Calculated properties

Q: What does HSE06 ΔSCF on r²SCAN geometries give for a Ga atom (neighbours O at 1.86, 1.88, 1.90, 2.00 and 2.15 Å; nearest metal Ga at 2.96 Å; 2.19 Å from the defect) at an O vacancy (charge +2; the missing O was bonded to 3 In and 1 Ga; nearest metals In at 2.0 Å, In at 2.0 Å, Ga at 2.2 Å, In at 2.6 Å and Ga at 3.7 Å) in amorphous In-Ga-O with In:Ga = 3:1 (remark: not checked against measurements; a learned potential made the glass; without the cell's charged background, about 0.2 eV higher per unit of positive charge)?
A: The Ga 2p core-level shift (CLS) from the mean Ga binding energy in the pristine film is 0.08 eV.

Q: What does r²SCAN give for an In atom (with a share of the trapped electrons; neighbours O at 2.16, 2.19, 2.48 and 2.56 Å; nearest metal Ga at 2.61 Å; 1.82 Å from the defect) at an O vacancy with one H 3.2 Å away (charge -1; as H on metal; the missing O was bonded to 3 Ga; the metals nearest to the vacant site are Ga at 1.6 Å, In at 1.8 Å, Ga at 2.1 Å, Ga at 3.1 Å and Ga at 3.4 Å) in amorphous In-Ga-O with In:Ga = 1:5 (remark: not checked against measurements; a learned potential made the glass; metals trap two of the electrons, and in HSE06 such forms are almost never as stable as charge +1; without the cell's charged background, about 0.2 eV higher per unit of positive charge; with the core hole its sign may differ)?
A: The In 1s binding energy shift without final-state effects, relative to the In average in the defect-free film is 0.03 eV and the ΔEB(In 1s, initial state) with respect to the same site in the defect-free cell is -0.29 eV.

Q: What does PBEsol (partly with r²SCAN force constants) + T-matrix give for a fluorine-for-phosphorus substitution in zinc-blende BP (neutral, F relaxed off the site) (remark: not checked against measurements; from a small supercell, whose images affect the defect strongly)?
A: The lowest-lying phonon scattering resonance frequency, phase-shift derived, sharp or broad is 4.3 THz.

Task: estimate the r²SCAN result for the (111) surface of AlAs in F-43m (19.7 Å slab, relaxed in the 1×1 cell, cut between atomic planes 2.46 Å apart, with Al outermost on one side and As on the other, on the side cut with Al outermost, for the outermost As atom) (remark: may depend on the slab's thickness).
Answer: z − z_bulk (z along the outward surface normal) 0.21 angstrom, lateral atomic relaxation from the bulk-truncated position 0.00 angstrom, Bader charge -2.06 e, minimum As-Al distance 2.421 angstrom and site-resolved magnetic moment 0.03 Bohr magnetons

Q: What does HSE06 ΔSCF on r²SCAN+rVV10 geometries give for a C atom (bonded to 2 C and O, and to O of the surface) of intact adsorbed acetylacetone (enol) on bare a-Al₂O₃ surface (coverage 0.90 per nm²) (remark: not checked against measurements; one small patch, and a learned potential made the glass; at best metastable, as a reacted form is lower)?
A: The C 1s BE relative to C coordinated to O and 2 C in acetylacetone vapor (1.25, 1.43 and 1.50 Å from the adjacent heavy atoms) is 1.30 eV.

Task: estimate the harmonic transition-state theory on RPBE//rev-vdW-DF2 result for the reaction TiCpCl3* → TiCpCl2* + Cl* on Si-terminated C54-TiSi2(111) precovered with 3.7 N(CH3)2 per nm² (1.36 nm² cell) (remark: the layer rearranges into a higher form than its reference, and a lower one may exist; may be too fast, as any rise to the separated fragments isn't counted).
Answer: base-10 logarithm of the reaction probability per incident gas molecule at 300 °C, if not blocked by the layer -17.9

Q: What does HSE06-D3(BJ)//r²SCAN+rVV10 give for the etch step COF2(g) → COF (on 1 Ga and 1 O) + F (on 2 Zn), with the surface's O-Ga and In-O formed (COF2 breaking its C-F bond) on bare amorphous InGaZnO4 (1.16 nm² cell) (remark: one patch of a glass that a learned potential made; the saddle covers only a later part of the step)?
A: The theoretical electronic gap of the thin slab model at the TS geometry, counting surface states is 3.04 eV.

Q: What does r²SCAN+rVV10 give for ZrO₂ in the centrosymmetric orthorhombic Pbcn structure with scandium substituting for 3.12% of the cations and chlorine for 1.56% of the anions (stress-free, one quasi-random Zr31ScO63Cl cell) (remark: not checked against measurements)?
A: The energy relative to the polar orthorhombic Pca2_1 phase is 104.3 meV per formula unit.

Task: estimate the r²SCAN on PBEsol geometries result for randomly placed Nb atoms on W sites in W in Im-3m (12.0 per 100 lattice sites).
Answer: N(EF) 0.34 states/(eV atom)

Q: What does r²SCAN+rVV10//rev-vdW-DF2 give for CH₂CCH(CH₂)O* + O* -> CH₂CH(O)CCH* + OH* on Rh (100) (remark: the same calculation in rev-vdW-DF2 missed its lab check; a lower path, on which other bonds change too, may exist)?
A: The E_act vs. separately adsorbed reactants is 1.17 eV.

Task: estimate the r²SCAN+rVV10//rev-vdW-DF2 result for the reaction AlH(CH3)2* → Al(CH3)2* + H* on Al-terminated Al3Ta(110) precovered with 8.6 CH3 per nm² (1.4 nm² cell) (remark: the same calculation in rev-vdW-DF2 missed its lab check on clean surfaces' barriers; the layer has a lower arrangement that the search missed; the layer rearranges into a higher form than its reference, and a lower one may exist; it binds differently on the clean surface).
Answer: transition-state energy relative to that on the clean surface, both referenced to the gas phase 2.14 eV

Q: What does r²SCAN molecular dynamics give for the recoil ejection of Al(NH3) from the surface of AlN(0001), with NH2 on three in four of the top Al atoms and NH3 on the rest (kick along the outward normal to the group Al(NH3) as a whole, which has 3 Al-N bonds to the surface and whose Al lies 2.54 Å below the highest atom, 1.00 nm² cell at 0 K, one trajectory after a recoil of 23.66 eV, the departing fragment being the kicked atoms with any ligands that hung on them, less any that have broken away)?
A: The magnetic moment within the departing fragment's atomic spheres at 5.31 fs is 0.00 Bohr magnetons, the magnetic moment within the departing fragment's atomic spheres at 10.67 fs is 0.00 Bohr magnetons, the magnetic moment within the departing fragment's atomic spheres at 15.98 fs is 0.00 Bohr magnetons, the magnetic moment within the departing fragment's atomic spheres at 22.75 fs is 0.00 Bohr magnetons, the magnetic moment within the departing fragment's atomic spheres at 30.12 fs is 0.28 Bohr magnetons and the magnetic moment within the departing fragment's atomic spheres at 37.37 fs is 0.20 Bohr magnetons.